Calculated properties

OH-terminated amorphous HfO2 (6.7 OH nm⁻²), surface O atom (bonded to 2 Hf, and to C of the adsorbate; 2.3 Å below the adsorbate-free surface's top heavy atom) beside intact adsorbed CF2, surface coverage 0.84 nm⁻² / r2SCAN+rVV10 (remark: one small patch, and a learned potential made the glass; partly dissociated, with a bond stretched by over 18%; at best metastable, as a reacted form is lower; a bond of the surface opens) / distance from O to its nearest bonded Hf neighbour 2.15 angstrom / max. O-Hf bond distance 2.28 angstrom / O–C bond length to the adsorbate 1.35 angstrom